{"compound": "Mg on the Al site at the Σ3 (111)[1-10] symmetric tilt grain boundary of CsCl-type RuAl", "system": "solute coverage of 1.62 nm⁻²", "method": "RPBE", "remark": "not checked against measurements", "E_seg at the most stable site vs. the same site type in bulk RuAl (negative if bound) [eV]": -0.96}